1. TiWAl6 (space group P4/mmm): EAM (force field) (remark: doubtful: it relaxed to a cell whose proportions differ from the given one's by over 8%) arithmetic mean of the Voigt and Reuss shear moduli 25.21 GPa, Hill-averaged Young's modulus 68.67 GPa, elastic constant C11 107.8 GPa, elastic constant C12 75.32 GPa, elastic constant C13 69.93 GPa, elastic constant C33 100.7 GPa
2. tetragonal TiNbRu2 (space group P4/mmm): MACE-MPA-0 (machine-learned potential) arithmetic mean of the Voigt and Reuss shear moduli 72.50 GPa, Hill-averaged Young's modulus 196.1 GPa, elastic constant C11 363.5 GPa, elastic constant C12 119.2 GPa, elastic constant C13 175.2 GPa, elastic constant C33 326.3 GPa